When C on Si's site in amorphous ZrSiO4 (mean over sites) is calculated with DFT-HSE06 (remark: this method missed its lab check; a learned potential made the glass; only 3 of 6 sites gave a value), the vertical level above valence band (charge +1 to 0) is 3.11 eV, the vertical level below conduction band (charge +1 to 0) is 2.52 eV, the vertical level above valence band (charge -1 to 0) is 1.63 eV, the vertical level below conduction band (charge -1 to 0) is 3.97 eV, the vertical level above valence band (charge -1 to -2) is 5.78 eV and the vertical level below conduction band (charge -1 to -2) is -0.19 eV. We ran r2SCAN with HSE06's shift on a-Sb58Se27S15 (at.%) (remark: a learned potential made the glass; this method failed a lab check: Tauc gap, between like materials) and found that its calculated Tauc gap is 0.633 eV.